First-principles data

We ran DD-PBE0 on HSE06 geometries on substitutional Be on the Ga site paired with substitutional Be on the Ga site in gallium nitride (GaN) (charge -1, spin 1/2, about Cs symmetry, nucleus: Ga with 4 N at 1.93 to 1.98 Å, 2.88 Å from the atom with the most spin) and found that its ⁶⁹Ga quadrupole coupling constant is -11.3 MHz and its net spin within the atom's Voronoi cell is -0.002 electrons.